According to DFT-r2SCAN, Ca1 Pb1 Sr2 Te4 in P2/m, no. 10 (under uniaxial strain of +1% in the [001] direction) has a V/N of 36.0 Å3/atom.
According to DFT-HSE06, Ni4 Ru1 Ta1 in F-43m, no. 216 has a calculated electronic band gap of 0.00 eV.
According to DFT (LDA), Ge4 Ni2 Ru1 in R-3m, no. 166 has an E_f of -0.22 eV/atom.
According to r2SCAN+D3(BJ), Ba2GeI6 in R-3m (remark: doubtful) has a lattice parameter c of 63.24 Å.
At the DFT-r2SCAN level, Pb1 Sn1 Ti2 Zr2 in I4mm, no. 107 (remark: without LO-TO splitting) shows an ω_max(Γ) of 274 cm^-1.
According to PET-OMat-S (machine-learned potential), Ti3Sn in Pm-3m (+0.8% biaxial strain in the (001) plane) has a strain energy E_s of -0.086 meV per atom and a direction-averaged in-plane stress σ_ip (positive for tension) of 0.006 GPa.
At the PET-OMAD-S (machine-learned potential) level, Hf1 N2 S1 Ti1 in I4mm, no. 107 (biaxially strained by +1% in the (001) plane, cell otherwise fixed) shows a wavenumber of the lowest-lying optical phonon at the Brillouin zone centre (negative if imaginary) of 69.53 cm^-1.
At the MVS level, Ag1 Cs1 Te1 in P6_3/mmc, no. 194 shows a directionally averaged hole effective mass (harmonic mean) of 0.281 m₀.
According to DD-RSH-CAM, Br6 Mg1 Th1 in C2/m, no. 12 has a calculated electronic band gap of 5.74 eV.
According to Stillinger-Weber (force field), zinc-blende HgSe in F-43m (-1% biaxial strain in the (110) plane) has a wavenumber of the lowest-lying optical phonon at the Brillouin zone centre (negative if imaginary) of 217.6 cm^-1.
According to PET-MAD-S 1.6 (machine-learned potential), La1 Pt1 Sn1 in P-6m2, no. 187 (biaxially strained by -3.6% in the (11-20) plane, cell otherwise fixed) has a wavenumber of the lowest-lying optical phonon at the Brillouin zone centre (negative if imaginary) of 61.53 cm^-1.
According to DFT-HSE06, Li2TiO3 in Cmmm (on the lattice of Li2ZrO3) has a calculated E_g (direct) of 3.736 eV.
According to DFT-HSE06, Pb1 S2 Se1 Te1 Zn3 in Pm, no. 6 has an E_f of -0.64 eV/atom.
According to DFT-r2SCAN, B3 Ga1 P3 Sb1 in Cm, no. 8 has an E_f of -0.15 eV/atom.
According to DFT-PBEsol, Al3 Cu2 Sc1 in P6/mmm, no. 191 has a wavenumber of the lowest-lying optical phonon at the Brillouin zone centre (negative if imaginary) of 62.93 cm^-1.
According to MACE-MPA-0+D3(BJ) (machine-learned potential), CaN2Cl2 in C2/m (+0.8% biaxial strain in the (001) plane) has a wavenumber of the lowest-lying optical phonon at the Brillouin zone centre (negative if imaginary) of 47.69 cm^-1.
At the BEEF-vdW level, Cd1 Hg3 Mg1 S5 in R3m, no. 160 (under biaxial strain of -3% in the (10-10) plane) shows a strain energy E_s of 10.49 meV per atom and a direction-averaged in-plane stress σ_ip (positive for tension) of -2.035 GPa.
At the PET-MAD-S 1.6 (machine-learned potential) level, Cl2 F2 In1 K1 in P4/mmm, no. 123 shows a wavenumber of the lowest-lying optical phonon at the Brillouin zone centre (negative if imaginary) of 60.19 cm^-1.
At the EAM (force field) level, Co1 Ni8 in I4/mmm, no. 139 shows a c44 of 121.9 GPa, an isotropic Poisson ratio (VRH) of 0.299, an isotropic aggregate V_P of 5.707 km/s, a transverse sound velocity v_t of the polycrystalline aggregate of 3.054 km/s and an elastic-constant Debye temperature T_D of 457.6 K.
According to DFT-PBEsol, Cl6 In1 Na2 Rh1 in R3, no. 146 (in the Na2LiRhCl6 lattice) has a wavenumber of the lowest-lying optical phonon at the Brillouin zone centre (negative if imaginary) of 69.01 cm^-1.
According to MACE-MPA-0 (machine-learned potential), Ag1 Pt1 Ti1 in P4/nmm, no. 129 has an E_f of -0.54 eV/atom.
According to DFT (LDA), Ge2 Rh2 Ti1 in Fmmm, no. 69 has a density of states within about 0.4 eV of the Fermi energy of 0.697 states/eV per atom.
At the DFT-r2SCAN level, Al1 As4 B1 Ga2 in R3m, no. 160 shows a V/N of 20.5 Å3/atom.
According to DFT-HSE06, Ag1 Ge1 Hg1 Na1 S1 Se3 in P1, no. 1 (under biaxial strain of -1% in the (010) plane) has a V/N of 26.6 Å3/atom.
At the MACE-MPA-0 (machine-learned potential) level, Ba2 Ca1 Nb1 Se6 in C2/m, no. 12 (remark: doubtful: it relaxed to a cell whose proportions differ from the given one's by over 8%) shows an E_f of -1.37 eV/atom.
At the rVV10 level, Ge4 S1 Se3 in Pm, no. 6 shows an ω_max(Γ) of the simulation cell of 269.2 cm^-1 and a mixing enthalpy with respect to Pnma GeSe and Pnma GeS of 4.715 meV per atom.
According to AM05, Ag2 Mg1 Sr3 in P4/mmm, no. 123 has a density of states within about 0.2 eV of the Fermi energy of 0.857 states/eV per atom.
According to DFT-r2SCAN, MgTl2Cl4 in C2/m has a static dielectric constant of 14.0.
According to DD-r2SCANH, Ba1 Bi1 Rb1 in P4/nmm, no. 129 has a calculated electronic band gap of 1.47 eV.
At the DFT (LDA) level, V5Mo2 in I4/mmm (at 2.5 GPa) shows a calculated electronic band gap of 0.00 eV.
At the PET-OMAD-S (machine-learned potential) level, Cu1 Ge2 Sr1 Zn1 in I-4m2, no. 119 shows a V/N of 18.7 Å3/atom.
At the DFT-r2SCAN level, CaZr2SO8 in Cmmm shows a directionally averaged hole effective mass (harmonic mean) of 2.925 m₀.